GdOs2Si2 (I4/mmm) by r²SCAN => shear modulus 91 GPa, Young's modulus of elasticity 231 GPa
Cu₂Hf₃P₄ (P3̄m1, #164) by r²SCAN => shear modulus 77 GPa, Young's modulus of elasticity 197 GPa
triuranium octoxide (P6̄2m, #189) by r²SCAN => shear modulus 40 GPa, Young's modulus of elasticity 111 GPa [measured: U3O8 (Amm2): Young's modulus = 172.2 GPa (293 K)]
CaHgSn (P6₃mc, #186) by r²SCAN => shear modulus 30 GPa, Young's modulus of elasticity 76 GPa
In₂Pd₈Se (P4/mmm, #123) by r²SCAN => shear modulus 51 GPa, Young's modulus of elasticity 138 GPa
MgPd2Ag (I4/mmm) by r²SCAN => shear modulus 33 GPa, Young's modulus of elasticity 90 GPa
AlBO3 (C2/c) by r²SCAN => shear modulus 190.6 GPa
Si₂Tc₂U (I4/mmm, #139) by r²SCAN => shear modulus 46 GPa, Young's modulus of elasticity 126 GPa